Calculated properties

Al5AsSb4 (I-4m2, no. 119); r2SCAN; lowest optical-branch frequency at the BZ center (negative for an imaginary mode): 56.48 cm^-1; average lattice thermal conductivity at 300 K: 38.36 W/m-K; κ_L perpendicular to c at 300 K: 44.13 W/m-K; average κ_L at 300 K (isotopically pure): 39.67 W/m-K
BaMg2O3 (Immm, no. 71), at 4 gigapascals; PBEsol; lowest optical-branch frequency at the BZ center (negative for an imaginary mode): 118.2 cm^-1; average lattice thermal conductivity at 300 K: 11.32 W/m-K; average κ_L at 300 K (isotopically pure): 11.56 W/m-K
In3AlSe6 (R3, no. 146), biaxial ε_∥ = -0.75%, (0001) plane; SevenNet-0 (machine-learned potential); lowest optical-branch frequency at the BZ center (negative for an imaginary mode): 23.97 cm^-1
Si4GeSn3 (Cmm2, no. 35), biaxial ε_∥ = +1.5%, (001) plane; PBEsol; lowest optical-branch frequency at the BZ center (negative for an imaginary mode): 53.40 cm^-1
CuGa3As2Se2 (P-4m2); LDA; lowest optical-branch frequency at the BZ center (negative for an imaginary mode): 54.87 cm^-1
NbNiSi (Imma, no. 74); HSE06; lowest optical-branch frequency at the BZ center (negative for an imaginary mode): 137.7 cm^-1
SrPtZn (P6_3/mmc, no. 194), keeping the BaPtZn lattice; HSE12; lowest optical-branch frequency at the BZ center (negative for an imaginary mode): 42.67 cm^-1
AgInGeSe4 (I-4, no. 82), under uniaxial strain of +1.5% in the [001] direction, other dimensions fixed; HSE06; lowest optical-branch frequency at the BZ center (negative for an imaginary mode): 46.83 cm^-1
Al4AsSe3 (I4/mmm, no. 139); SevenNet-0 (machine-learned potential); lowest optical-branch frequency at the BZ center (negative for an imaginary mode): -25.05 cm^-1
BaFeSeO6 (P312, no. 149); SevenNet-l3i5 (machine-learned potential); lowest optical-branch frequency at the BZ center (negative for an imaginary mode): 88.72 cm^-1
1T-HfS2, at 8 gigapascals; r2SCAN+D3(BJ); lowest optical-branch frequency at the BZ center (negative for an imaginary mode): 180.6 cm^-1
TaInF6 (Fm-3m); SevenNet-l3i5 (machine-learned potential); lowest optical-branch frequency at the BZ center (negative for an imaginary mode): 37.07 cm^-1